r2SCAN shifted to the HSE06 gap gives orthorhombic K3CmO3 (space group Imma) a refractive index at 589 nm (along a) of 1.93, a refractive index at 589 nm (along b) of 1.86 and a refractive index at 589 nm (along c) of 1.93. r2SCAN+rVV10 gives triclinic C16H28CuN4O14 (space group P-1) a mean Bader charge (N) of -1.26 e, a mean Bader charge (H) of 0.42 e, a mean Bader charge (Cu) of 1.24 e, a mean Bader charge (C) of 0.61 e and a mean Bader charge (O) of -1.27 e.